When Si3H8 adsorbed on methylated a-SiO$_2$ representing SiOCH, with surface densities of 2.8 nm⁻² for Si-CH$_3$ and 1.4 nm⁻² for OH (A = 1.45 nm² per cell) is calculated with transition-state theory on ωB97M-V//r²SCAN+rVV10 (remark: not checked against measurements; one patch of a glass that a learned potential made; the slab may have a lower form), the 150 °C rate constant for desorption as the intact molecule, as log10(k/s⁻¹) is 11.3, the 250 °C rate constant for desorption as the intact molecule, as log10(k/s⁻¹) is 12.3 and the 350 °C rate constant for desorption as the intact molecule, as log10(k/s⁻¹) is 13.0.